We ran r2SCAN+rVV10 on the etch step (*Ge)(*Si)SiF2 + HF(g) + H2O(g) → (*Ge)SiF3 + *SiH + H2O(g) (HF breaking the Si-Si back bond, with H2O as the proton's relay; once the site has reacted with 1 HF) on H-covered Si0.5Ge0.5(100) surface (2×1, 1 H on each dimer atom) (at the Si that starts bonded to F at 1.60, F at 1.61, Si at 2.35 and Ge at 2.39 Å, whose 2.35 Å bond breaks, 1.22 nm² cell) (remark: one random arrangement of the alloy) and found that its Si-F distance at the transition state (a bond that the reaction forms) is 1.63 Å, its O-H distance at the transition state (a bond that the reaction forms) is 0.99 Å, its Si-H distance at the transition state (a bond that the reaction forms) is 1.98 Å, its fluorine–hydrogen separation in the transition state for the bond that breaks is 2.75 angstrom, its oxygen–hydrogen separation in the transition state for the bond that breaks is 1.10 angstrom and its scissile Si–Si bond length in the transition-state geometry is 2.91 angstrom.